Computed values

| crystal | space group | method | result |
|---|---|---|---|
| orthorhombic Mn3ClF5 | Cmmm | r²SCAN+U shifted to the HSE06 gap | static refractive index n(0) 1.60; high-frequency relative permittivity 2.56; refractive index at 589 nm 1.62; static electronic birefringence 0.071; Δn at 589 nm 0.076; V-number 52 |
| Na4SeO5 | I4 | r²SCAN shifted to the HSE06 gap | static refractive index n(0) 1.67; high-frequency relative permittivity 2.80; refractive index at 589 nm 1.70; static electronic birefringence 0.116; Δn at 589 nm 0.131; V-number 31 |
| orthorhombic CmVO3 | Pnma | r²SCAN+U shifted to the HSE06 gap | static refractive index n(0) 2.30; high-frequency relative permittivity 5.30; refractive index at 589 nm 2.46; static electronic birefringence 0.059; Δn at 589 nm 0.145; lowest photon energy with direct absorption coefficient α_dir ≥ 1 μm⁻¹ 2.22 eV |
| monoclinic Li2BiNpTe4 | P2/m | r²SCAN+rVV10 shifted to the HSE06 gap | static refractive index n(0) 3.24; high-frequency relative permittivity 10.5; refractive index at 589 nm 3.99; static electronic birefringence 0.105; Δn at 589 nm 0.239; lowest photon energy with direct absorption coefficient α_dir ≥ 1 μm⁻¹ 1.86 eV |
| Fr3MnF6 | I4/mmm | r²SCAN+U shifted to the HSE06 gap | static refractive index n(0) 1.56; high-frequency relative permittivity 2.44; refractive index at 589 nm 1.57; static electronic birefringence 0.039; Δn at 589 nm 0.043; V-number 63 |
| C2H2Cl2Cu2N3 | Pnna | r²SCAN+rVV10 shifted to the HSE06 gap | static refractive index n(0) 2.23; high-frequency relative permittivity 4.95; refractive index at 589 nm 1.65; static electronic birefringence 0.368; Δn at 589 nm 0.611; lowest photon energy with direct absorption coefficient α_dir ≥ 1 μm⁻¹ 1.71 eV |
| monoclinic CsCrP2S7 | C2 | r²SCAN shifted to the HSE06 gap | static refractive index n(0) 2.19; high-frequency relative permittivity 4.78; refractive index at 589 nm 2.29; static electronic birefringence 0.189; Δn at 589 nm 0.242; V-number 14 |
| orthorhombic SrGa2Te4 | Cccm | r²SCAN+rVV10 shifted to the HSE06 gap | static refractive index n(0) 2.85; high-frequency relative permittivity 8.11; refractive index at 589 nm 3.33; static electronic birefringence 0.319; Δn at 589 nm 0.414; lowest photon energy with direct absorption coefficient α_dir ≥ 1 μm⁻¹ 2.30 eV |
| trigonal RbNaPtF6 | P312 | r²SCAN shifted to the HSE06 gap | static refractive index n(0) 1.47; high-frequency relative permittivity 2.16; refractive index at 589 nm 1.48; static electronic birefringence 0.009; Δn at 589 nm 0.010; V-number 52 |
| monoclinic InHS | C2/m | r²SCAN+rVV10 shifted to the HSE06 gap | static refractive index n(0) 2.27; high-frequency relative permittivity 5.17; refractive index at 589 nm 2.43; static electronic birefringence 0.035; Δn at 589 nm 0.108; lowest photon energy with direct absorption coefficient α_dir ≥ 1 μm⁻¹ 2.65 eV |
| NaMg2AlS4 | I-42m | r²SCAN shifted to the HSE06 gap | static refractive index n(0) 1.97; high-frequency relative permittivity 3.88; refractive index at 589 nm 2.03; static electronic birefringence 0.002; Δn at 589 nm 0.006; V-number 24 |
| orthorhombic CuScSnSe3 | Pnma | r²SCAN shifted to the HSE06 gap | static refractive index n(0) 3.02; high-frequency relative permittivity 9.15; refractive index at 589 nm 3.59; static electronic birefringence 0.147; Δn at 589 nm 0.239; lowest photon energy with direct absorption coefficient α_dir ≥ 1 μm⁻¹ 2.15 eV |
| Ga2VI8 | C2/m | r²SCAN+U+rVV10 shifted to the HSE06 gap | static refractive index n(0) 2.13; high-frequency relative permittivity 4.53; refractive index at 589 nm 2.23; static electronic birefringence 0.129; Δn at 589 nm 0.163; lowest photon energy with direct absorption coefficient α_dir ≥ 1 μm⁻¹ 2.97 eV |
| trigonal RbLiOsCl6 | P312 | r²SCAN+rVV10 shifted to the HSE06 gap | static refractive index n(0) 1.87; high-frequency relative permittivity 3.51; refractive index at 589 nm 1.74; static electronic birefringence 0.082; Δn at 589 nm 0.188; lowest photon energy with direct absorption coefficient α_dir ≥ 1 μm⁻¹ 1.57 eV |
| orthorhombic Cu4O(AsO4)2 | Pnma | r²SCAN shifted to the HSE06 gap | static refractive index n(0) 1.95; high-frequency relative permittivity 3.80; refractive index at 589 nm 2.02; static electronic birefringence 0.164; Δn at 589 nm 0.186; V-number 16 |
| monoclinic BaCoTe2O8 | C2/m | r²SCAN+U shifted to the HSE06 gap | static refractive index n(0) 1.88; high-frequency relative permittivity 3.52; refractive index at 589 nm 1.94; static electronic birefringence 0.067; Δn at 589 nm 0.084; lowest photon energy with direct absorption coefficient α_dir ≥ 1 μm⁻¹ 3.22 eV |